First-principles data

Calculations on ordered ZnS₀.₆Se₀.₄ in C2 with PBEsol yield a smallest interatomic separation of 2.322 Å.
With PBE, we obtain for AlBAs₂ in C2/m a smallest interatomic separation of 2.061 Å.
Calculations on NiCu₄Al₅ in Cm with PBE yield a smallest interatomic separation of 2.350 Å.
With r2SCAN, we obtain for β-TaNO in P21/c a smallest interatomic separation of 2.012 Å.